Calculated properties

| Compound | Space group | Case | Theory | Remark | Result |
|---|---|---|---|---|---|
| Ni3Sn-type Ni3In | - | Ni-site Pt, 1 in 18 | DFT-HSE06 | doubtful: the cells may differ in a second way, such as a distortion that only some of them made, so their differences needn't come from the stated change | electronic density of states near the Fermi level (within about 0.4 eV) 0.273 states/eV per atom; spin polarisation in the vicinity of the Fermi level -13.11 %; M_tot per cell 12.04 μ_B; highest spin moment of any atom 0.908 μ_B |
| CrP2 | - | slab cut parallel to the (100) plane, about 7 Å thick, with Mo for the outermost Cr | DFT-PBEsol | - | mean NN distance 2.342 Å; thickness d from the bottommost to the topmost atom 5.567 Å; nearest-neighbour distance from a substitution site to the rest of the slab 2.382 Å |
| Na2LiCoH6 | - | slab cut parallel to the (110) plane, about 7 Å thick, with Cl for the outermost H | DFT-PBEsol | doubtful: the cell's symmetry or starting geometry may have kept it from a lower structure | computed band gap 0.00 eV |
| Pd2Sn | Pnma | Bi substituting for Sn, 1 in 8 | DFT-PBEsol | - | substitutional energy 1.22 eV |
| La4PSeS2 | I-4m2 | - | DFT (LDA) | doubtful: it includes the strain energy of another functional's geometry | mixing energy relative to La4PSe3 and La4PS3 in the I4/mmm structure 8.040 meV/atom |
| AgCo2NiF8 | - | slab cut parallel to the (010) plane, about 10 Å thick (on the ordered crystal's own axes), with Cl for the outermost F | DFT-PBEsol | - | net spin moment 0.75 Bohr magnetons per atom |
| CaMg2CdTe2Se2 | I4/mmm | - | rMS-RPBEl | doubtful: the cell and its end members may not have kept one structure | mixing energy relative to CaMg2CdSe4 and CaMg2CdTe4 in the I4/mmm structure 23.26 meV/atom |
| La3Pd3Ag3Al5Ga | P2 | far pair | HISS | - | electronic density of states near the Fermi level (within about 0.4 eV) 0.510 states/eV per atom |
| Cr2AgS4 | C2/m | (001) surface plane, 5.3 Å film | PBEsol+DMFT | - | largest lasting magnetic moment of any d shell in the paramagnetic regime 0.499 μ_B; max. instantaneous d moment 1.952 μ_B; quasiparticle mass enhancement 1.382 |
| TiAg4 | I4/m | (100) surface plane, 12.8 Å film | DFT-PBEsol | - | γ_surf 1.80 J/m^2 |
| Ga3Al3P2As4 | Pmm2 | - | DFT-HSE06 | - | computed largest energy gap near the Fermi level 2.033 eV; computed E_gap (HOMO-LUMO) 2.033 eV |
| SrAu3Ag2 | P6/mmm | - | r2SCAN+D4+SOC | - | electronic density of states near the Fermi level (within about 0.4 eV) 0.371 states/eV per atom |
| NbAu2 | P6/mmm | Nb-site Ta, 1 in 9 | DFT-PBEsol | - | electronic density of states near the Fermi level (within about 0.4 eV) 0.358 states/eV per atom |
| GdO2 | C2/m | (010) surface plane, 7.8 Å film | DFT-HSE06 | doubtful: it includes the strain energy of another functional's geometry | γ_surf 1.22 J/m^2 |
| NbSn2S6 | P-31m | two-dimensional crystal, 3 layers | r2SCAN+D3(BJ) | doubtful: the cells may differ in a second way, such as a distortion that only some of them made, so their differences needn't come from the stated change | E_vac − EF 6.06 eV |
| V5Cr | Cmmm | neutral V vacancy (site 1 of 3), 24-atom cell | DFT-HSE06 | - | electronic density of states near the Fermi level (within about 0.4 eV) 1.008 states/eV per atom |